Formula & Case & Functional & Remark & Reaction energy of polarization switching, E$_{final}$ − E$_{initial}$, without dopant rearrangement [meV per formula unit] & Spontaneous polarization P$_s$ (half the switched charge along c) [μC/cm2] \\
\hline
Pca2₁ Hf$_{0.5}$Zr$_{0.5}$O$_2$ with 6.25% Al on cation sites and 3.12% F on anion sites & stress-free, one quasi-random Hf15Zr15Al2O62F2 cell, uniform polarization reversal with the polar and spacer layers swapping roles & PBEsol & not checked against measurements & 27.6 & 45.6 \\
Ge-substituted Pca2₁ Hf$_{0.25}$Zr$_{0.75}$O$_2$, 3.12% of cation sites & stress-free, one quasi-random Zr24Hf7GeO64 cell, uniform polarization reversal with the polar and spacer layers swapping roles & LDA & not checked against measurements & 0.5 & 52.6 \\
Ce-substituted Pca2₁ ZrO$_2$, 6.25% of cation sites & (001) film at +2% biaxial strain, one quasi-random Zr30Ce2O64 cell, uniform polarization reversal through the tetragonal structure & LDA & not checked against measurements; the tetragonal structure is no minimum here, so the path may pass by others & 2.5 & 47.5 \\
scandium-doped HfO$_2$ in the polar Pca2_1 phase, Sc on 6.25% of cation sites with compensating V_O on 1.56% of O sites & (111) film at +2% biaxial strain, one quasi-random Hf30Sc2O63 cell, uniform polarization reversal with the polar and spacer layers swapping roles & PBEsol & not checked against measurements & 5.0 & 44.9 \\
cation-codoped polar orthorhombic ZrO$_2$ containing Ge (3.12% of cation sites) and Sn (3.12% of cation sites) & stress-free, one quasi-random Zr30GeSnO64 cell, uniform polarization reversal with the polar and spacer layers swapping roles & r2SCAN & not checked against measurements & 1.0 & 44.5 \\
thulium-doped HfO$_2$ in the polar Pca2_1 phase, Tm on 6.25% of cation sites with compensating V_O on 1.56% of O sites & stress-free, one quasi-random Hf30Tm2O63 cell, uniform polarization reversal with the polar and spacer layers swapping roles & PBEsol & not checked against measurements & 15.2 & 49.6 \\
cation-codoped polar orthorhombic ZrO$_2$ containing Ca (3.12% of cation sites) and Nb (6.25% of cation sites) & stress-free, one quasi-random Zr29Nb2CaO64 cell, uniform polarization reversal with the polar and spacer layers swapping roles & r2SCAN & not checked against measurements & -0.6 & 51.7 \\
polar orthorhombic (Pca21) HfO2 with Si on 6.25% of the cation sites and Sn on 6.25% of the cation sites & stress-free, one quasi-random Hf28Si2Sn2O64 cell, uniform polarization reversal with the polar and spacer layers swapping roles & LDA & not checked against measurements; the polar phase is strongly distorted & -7.8 & 38.1 \\
gadolinium-doped HfO$_2$ in the polar Pca2_1 phase, Gd on 6.25% of cation sites with compensating V_O on 1.56% of O sites & (001) film at +3% biaxial strain, one quasi-random Hf30Gd2O63 cell, uniform polarization reversal through the tetragonal structure & PBEsol & not checked against measurements & 17.7 & 37.5 \\
scandium-doped HfO$_2$ in the polar Pca2_1 phase, Sc on 12.5% of cation sites with compensating V_O on 3.12% of O sites & (001) film at 0% biaxial strain, one quasi-random Hf28Sc4O62 cell, uniform polarization reversal with the polar and spacer layers swapping roles & r2SCAN & not checked against measurements & 28.4 & 43.6 \\
polar orthorhombic (Pca21) Hf0.5Zr0.5O2 with Sr on 3.12% of the cation sites and compensating vacancies on 1.56% of the O sites & (111) film at +2% biaxial strain, one quasi-random Zr16Hf15SrO63 cell, uniform polarization reversal with the polar and spacer layers swapping roles & LDA & not checked against measurements & 12.7 & 47.9 \\
HfO$_2$, polar orthorhombic Pca21 structure, O sublattice 3.12% vacant with no charge compensation & (001) film at +2% biaxial strain, Hf32O62 cell, uniform polarization reversal through the tetragonal structure & r2SCAN & not checked against measurements; the tetragonal structure is no minimum here, so the path may pass by others & 0.0 & 45.8 \\
polar orthorhombic (Pca21) HfO2 with Sc on 3.12% of the cation sites and V on 3.12% of the cation sites & stress-free, one quasi-random Hf30ScVO64 cell, uniform polarization reversal with the polar and spacer layers swapping roles & r2SCAN+rVV10 & not checked against measurements & -0.8 & 50.4 \\
polar orthorhombic (Pca21) HfO2 with Y on 3.12% of the cation sites and V on 3.12% of the cation sites & stress-free, one quasi-random Hf30YVO64 cell, uniform polarization reversal with the polar and spacer layers swapping roles & r2SCAN+rVV10 & not checked against measurements & -0.6 & 49.9 \\
polar orthorhombic (Pca21) HfO$_2$ with N on 1.56% of the anion sites and F on 1.56% of the anion sites & stress-free, Hf32O62NF cell, uniform polarization reversal with the polar and spacer layers swapping roles & PBEsol & not checked against measurements & 26.8 & 53.4 \\
polar orthorhombic (Pca21) HfO2 with Sc on 6.25% of the cation sites and H on 3.12% of the anion sites & stress-free, one quasi-random Hf30Sc2O62H2 cell, uniform polarization reversal with the polar and spacer layers swapping roles & LDA & not checked against measurements & 20.1 & 55.2 \\
polar orthorhombic (Pca21) ZrO2 with Be on 3.12% of the cation sites and compensating vacancies on 1.56% of the O sites & (111) film at +2% biaxial strain, one quasi-random Zr31BeO63 cell, uniform polarization reversal with the polar and spacer layers swapping roles & r2SCAN & not checked against measurements & 1.2 & 37.0 \\
cation-codoped polar orthorhombic ZrO$_2$ containing Mg (3.12% of cation sites) and Mo (3.12% of cation sites) & stress-free, one quasi-random Zr30MgMoO64 cell, uniform polarization reversal with the polar and spacer layers swapping roles & PBEsol & not checked against measurements & -1.2 & 53.1 \\